DFT results

- Cs₄CeO₄ (C2/m, #12): r²SCAN+rVV10 Ce–O nearest-neighbor distance 2.19 angstrom, Cs–O nearest-neighbor distance 2.73 angstrom